Calculated properties

We ran PBEsol+SOC on a neutral Li-site vacancy in ordered Rb<sub>0.5</sub>Li<sub>0.5</sub>Br (space group #71) (40-atom cell) and found that its total magnetization of the cell is 0.987 μ_B, its largest local magnetic moment (spin contribution) is 0.310 μ_B and its max. abs. orbital moment on a single atom is 0.052 μ_B. We ran WC on YSc<sub>2</sub>RhAl<sub>3</sub>Si<sub>2</sub> (space group #38) and found that its density of states within about 0.4 eV of the Fermi energy is 0.348 states/eV per atom. We ran HISS on a two-dimensional crystal of Ga<sub>6</sub>Se<sub>5</sub>S (space group #8) (1 layer) and found that its computed lowest direct band-gap energy E<sub>dir</sub> is 3.341 eV. When Y<sub>3</sub>ScIr<sub>4</sub> (space group #123) is calculated with PET-OMat-S (machine-learned potential), the bulk modulus K is 136 GPa. When a two-dimensional crystal of boron monoselenide (space group #166) (2 layers) is calculated with DFT (LDA), the computed lowest direct band-gap energy E<sub>dir</sub> is 2.896 eV. We ran DFT-PBEsol on ordered Sn<sub>0.25</sub>Si<sub>0.25</sub>Ge<sub>0.5</sub> (space group #156) and found that its length of lattice vector a is 4.109 Å and its lattice parameter c is 13.56 Å. When Ni<sub>3</sub>GaTe<sub>2</sub> (space group #194) is calculated with rVV10 (remark: without LO-TO splitting), the highest Γ-point phonon frequency is 294 cm⁻¹. When TaCo<sub>3</sub> (space group #139) is calculated with DFT-PBEsol, the ΔE<sub>f</sub> is -0.22 eV/atom. We ran PET-OMat-S (machine-learned potential) on FeCo<sub>4</sub>Ni<sub>8</sub>(100) surface (space group #12) (3.9 Å film) and found that its E<sub>surf</sub> is 2.58 J/m^2. We ran mBEEF on a neutral W-site vacancy in NbWS<sub>3</sub>Te (space group #6) (36-atom cell, from the pure elements) (remark: doubtful: it includes the strain energy of another functional's geometry) and found that its ΔE<sub>f</sub> is 3.91 eV. When In<sub>2</sub>SnGeO<sub>7</sub> (space group #8) is calculated with DFT-HSE06, the computed energy band gap is 3.43 eV. We ran DFT-r2SCAN on Li substituting for Ag (next to 10 Ag and 2 Pt) in PtAg8 (space group I4/mmm) (1 in 24) and found that its density of states within about 0.4 eV of the Fermi energy is 0.221 states/eV per atom. When a two-dimensional crystal of Sb<sub>6</sub>Se<sub>4</sub>Te<sub>5</sub> (space group #12) (1 layer) is calculated with PBEsol+D3(BJ), the electron affinity (EA) is 4.70 eV. We ran DFT-r2SCAN on IrNiCu<sub>2</sub>(110) surface (space group #99) (7.4 Å film) and found that its density of states within about 0.2 eV of the Fermi energy is 0.970 states/eV per atom. When WSi<sub>5</sub>C<sub>5</sub>N (space group #1) (far pair) is calculated with r²SCAN+rVV10, the density of states within about 0.4 eV of the Fermi energy is 0.423 states/eV per atom. We ran mBEEF on Nb<sub>2</sub>CrRu(110) surface (space group #123) (4.4 Å film) and found that its magnetic moment per atom is 0.45 Bohr magnetons per atom. We ran DFT-PBEsol on a neutral Cu interstitial in CsCuSe<sub>4</sub> (space group #19) (48-atom cell, from the pure elements) (remark: doubtful) and found that its ΔE<sub>f</sub> is 0.71 eV. When RuIr<sub>2</sub>Co(100) surface (space group #139) (3.7 Å film) is calculated with DFT-PBEsol (remark: doubtful: the cells may be in different spin or electronic states, so their differences needn't come from the stated change), the spin polarisation of the electronic states near the Fermi level is -11.29 % and the largest local magnetic moment (spin contribution) is 1.217 μ_B. We ran DFT-HSE06 on In<sub>2</sub>GaP<sub>2</sub>Sb(010) surface (space group #44) (18.8 Å film) and found that its computed energy band gap is 1.26 eV. When Mg substituting for Zn in LaZnNiGe2 (space group I-4m2) (1 in 5) is calculated with SevenNet-0 (machine-learned potential), the substitution energy is -0.12 eV. When a substitutional Ga impurity at the Cd site in ordered Cd<sub>0.25</sub>Zn<sub>0.75</sub>O (space group #121) (1 in 4) is calculated with BEEF-vdW (remark: doubtful: it includes the strain energy of another functional's geometry), the substitution energy is -1.36 eV. When TlSe-type thallium indium telluride(101) surface (space group #140) (5.4 Å film) is calculated with DFT-HSE06, the electron affinity (EA) is 3.75 eV. When a substitutional Fe impurity at the Co site (site 3 of 5) in Ir<sub>2</sub>Rh<sub>3</sub>Co<sub>5</sub> (space group #156) (20% Fe) is calculated with DFT-PBEsol, the length of lattice vector a is 2.632 Å, the lattice parameter c is 20.64 Å, the average distance from the dopant site to its 12 nearest neighbors is 2.545 Å and the atomic volume change ΔΩ/Ω<sub>0</sub> is 0.593 %. When a substitutional Ge impurity at the Bi site (site 1 of 2) in dibismuth tetroxide (space group #52) (1 in 16) is calculated with DFT-PBEsol, the substitution energy is 0.67 eV.